DFT-HSE06 gives the (11-20) surface of TaMo2C (P63/mmc) (7.5 Å film) a density of states within about 0.2 eV of the Fermi energy of 0.551 states/eV per atom.

DFT-PBEsol predicts that the (100) surface of Hf2N2O (C2/m) (4.4 Å film) has an ionization potential (IP) of 4.84 eV.

DFT-PBEsol gives Al-site Cd (CdAl) (7-fold site) in rhombohedral SrY₂Ag₂Al₇ (R3̄m, no. 166) (substitution level 1/28) a substitution energy E_sub of 0.41 eV.

DFT-r2SCAN predicts that rhombohedral CaScSe₂(101̄0) surface (R3̄m, no. 166) (6.8 Å thick) has a density of states within about 0.2 eV of the Fermi energy of 0.668 states/eV per atom.

DFT (LDA) gives the (11-20) surface of KScSe2 (R-3m) (7.9 Å film) an ionization potential (IP) of 4.83 eV.

r²SCAN+rVV10 predicts that Ru-site Mn (MnRu) in CsCl-type RuSi (Pm3̄m, no. 221) (substitution level 1/16) has a substitution energy E_sub of 0.68 eV.

DFT-r2SCAN predicts that tetragonal Nb₅S₂(110) surface (I4/mmm, no. 139) (11.8 Å thick) has a γ_surf of 1.57 J/m².

DFT-r2SCAN gives triclinic Y₄Zr₃O₁₂ (P1̄, no. 2) a theoretical largest spacing between adjacent energy levels near the Fermi level of 4.709 eV and a theoretical highest occupied to lowest unoccupied eigenvalue gap of 4.709 eV.